First-principles data

At the r2SCAN level, CuS3SnY (Ama2) shows a hole mass (harmonic mean over directions) of 0.825 m_e, a shear modulus (Hill average) of 22.94 GPa, a Young's modulus (Hill average) of 58.53 GPa, a Poisson's ratio (Hill average) of 0.276, a longitudinal speed of sound in a polycrystal of 4.009 km/s and a transverse speed of sound in a polycrystal of 2.231 km/s.
At the vdW-DF3-opt2 level, CsTlHfF6 (P312) shows a hole mass (harmonic mean over directions) of 4.697 m_e.
At the PBEsol+SOC level, As2Cs2HgNa2 (R-3m) (remark: doubtful) shows a hole mass (harmonic mean over directions) of 0.985 m_e.
At the PBEsol level, Cu2Fr2Te4Ti (C222) shows a hole mass (harmonic mean over directions) of 0.839 m_e, a shear modulus (Hill average) of 16.60 GPa, a Young's modulus (Hill average) of 41.26 GPa, a Poisson's ratio (Hill average) of 0.243, a longitudinal speed of sound in a polycrystal of 2.732 km/s and a transverse speed of sound in a polycrystal of 1.592 km/s.
According to r2SCAN, AgF6GaTl2 (P-3m1) (remark: doubtful) has a hole mass (harmonic mean over directions) of 8.955 m_e.
At the LDA level, GeMgS2 (R-3m) shows a hole mass (harmonic mean over directions) of 0.660 m_e.
According to r2SCAN, BaCd2O3 (Immm) (remark: doubtful) has a hole mass (harmonic mean over directions) of 0.869 m_e.
At the r2SCAN level, In2GeS (I-42d) (remark: doubtful) shows a hole mass (harmonic mean over directions) of 0.096 m_e.
At the LAK level, Hf2Se6Ti (C2/m) shows a hole mass (harmonic mean over directions) of 0.252 m_e.
According to r2SCAN, ordered MgS0.2Se0.2Te0.6 (R3m) has a hole mass (harmonic mean over directions) of 0.535 m_e.
At the LDA+U level, titanium orthosilicate (Cmmm) shows a hole mass (harmonic mean over directions) of 1.713 m_e.
According to r2SCAN, AcBLi2S2Se2 (Fmm2) has a hole mass (harmonic mean over directions) of 0.737 m_e, a highest zone-centre vibration of the computed cell of 637.8 cm⁻¹ and an energy of mixing from Li2AcBS4 and Li2AcBSe4 in the I-42m structure of 1.619 meV/atom.